Calculated properties

AlH2Cl(ads) → AlHCl(ads) + H(ads) on the Mo(110) surface
functional: optB88-vdW//rev-vdW-DF2
remark: the same calculation in rev-vdW-DF2 missed its lab check
activation barrier from the adsorbed reactant: 0.04 eV
energy of the transition state relative to the gas-phase reactant: -2.97 eV

CNC(CH3)NC* → CH3CNC* + CN* on Ru(10-15)
functional: r2SCAN+rVV10//rev-vdW-DF2
remark: the same calculation in rev-vdW-DF2 missed its lab check
activation barrier from the adsorbed reactant: 0.64 eV

CH3CH2CH(ads) → CH3CH2C(ads) + H(ads) on the Rh(111) surface
functional: rev-vdW-DF2
remark: this method missed its lab check
activation barrier from the adsorbed reactant: 0.02 eV

SiF4* → SiF3* + F* on Ni/Si-terminated NiSi(111)
functional: rev-vdW-DF2
remark: this method missed its lab check
activation barrier from the adsorbed reactant: 0.72 eV
energy of the transition state relative to the gas-phase reactant: 0.50 eV

CH3C* → CH2C* + H* on the Si/Ti-terminated C54-TiSi2(131) surface (lattice parameters a < b < c)
functional: optB88-vdW//rev-vdW-DF2
remark: the same calculation in rev-vdW-DF2 missed its lab check
activation barrier from the adsorbed reactant: 0.61 eV

CNC(CH3)NCHO(ads) → CNC(CH3)NCO(ads) + H(ads) on the Ir(111) surface
functional: r2SCAN+rVV10//rev-vdW-DF2
remark: the same calculation in rev-vdW-DF2 missed its lab check
activation barrier from the adsorbed reactant: 0.79 eV

reaction Al(CH3CH(CH2)CH3)2(Cp)* → Al(CH3CH(CH2)CH3)(Cp)* + CH3CH(CH2)CH3* on Al-terminated θ-CuAl2(001)
functional: r2SCAN+rVV10//rev-vdW-DF2
remark: the same calculation in rev-vdW-DF2 missed its lab check
activation barrier from the adsorbed reactant: 0.44 eV
energy of the transition state relative to the gas-phase reactant: -0.85 eV

CCCCC* fragmentation step giving CCC* + C2* on a RhAl(110) slab with an Al/Rh mixed termination
functional: rev-vdW-DF2
remark: this method missed its lab check
activation barrier from the adsorbed reactant: 1.75 eV

CH2NH(ads) → CH2N(ads) + H(ads) on Al-terminated RuAl(100)
functional: RPBE//rev-vdW-DF2
activation barrier from the adsorbed reactant: 1.71 eV
energy of the transition state relative to the gas-phase reactant: 0.53 eV

reaction C2H4* → 2 CH2* on Mo/Si-terminated tetragonal MoSi2(110)
functional: optB88-vdW//rev-vdW-DF2
remark: the same calculation in rev-vdW-DF2 missed its lab check
activation barrier from the adsorbed reactant: 1.45 eV
energy of the transition state relative to the gas-phase reactant: 0.31 eV

NiI2(ads) → NiI(ads) + I(ads) on the Ni(111) surface
functional: RPBE//rev-vdW-DF2
remark: the saddle has no imaginary mode on a rigid slab
activation barrier from the adsorbed reactant: 0.31 eV

the reaction CH2OH* → CH2* + OH* on Co(0001)
functional: r2SCAN+rVV10//rev-vdW-DF2
remark: the same calculation in rev-vdW-DF2 missed its lab check
activation barrier from the adsorbed reactant: 0.61 eV

HCN* → CH* + N* on Al/Sc-terminated Al3Sc(111)
functional: optB88-vdW//rev-vdW-DF2
remark: the same calculation in rev-vdW-DF2 missed its lab check
activation barrier from the adsorbed reactant: 0.53 eV
energy of the transition state relative to the gas-phase reactant: -1.28 eV

the reaction WO(Cp)* → W(Cp)* + O* on W(110)
functional: optB88-vdW//rev-vdW-DF2
remark: the same calculation in rev-vdW-DF2 missed its lab check; the barrier may be too low, as DFT didn't follow the whole path
activation barrier from the adsorbed reactant: 0.82 eV